When IrP2RhS2 in P21 is calculated with DFT (LDA) (remark: doubtful: it includes the strain energy of another functional's geometry), the ΔH_mix relative to IrPS (P213) and RhPS (P213) is -0.322 meV atom⁻¹.